Compound	Symmetry	Functional	Result
CdHgZn6S8	P3m1, trigonal	GGA-PBE	mean electron effective mass 0.17 electron masses
Hg2BiBr	P3m1, trigonal	PET-OMAD-S (machine-learned potential)	lowest optical phonon at the zone centre (negative if imaginary) 32.88 cm⁻¹